Calculated properties

CCSD(T)//ωB97X-D3(BJ) predicts that the gas-phase dissociation SbCl2(OEt) → SbCl(OEt) + Cl (remark: not checked against measurements) has an energy required to break the bond at T = 0 K of 3.57 eV.